Computed values

Compound; Space group; Functional; Total EPC strength
Zr3SiO; Cmcm; linear response in r2SCAN; 0.29